Simulation summary

Task: estimate the HSE06 result for Br₂CsLuO₃Se in P2₁/c, No. 14.
Answer: formation energy -2.0 eV per atom

Task: estimate the r2SCAN+D4 result for Hg₂Se in Cmcm, No. 63.
Answer: formation energy -0.1 eV per atom

Q: What does PBEsol give for HfPN in P4/nmm?
A: The formation energy is -1.2 eV per atom.

Q: What does r2SCAN give for Tm2GaSi3 in Imm2?
A: The formation energy is -0.6 eV per atom.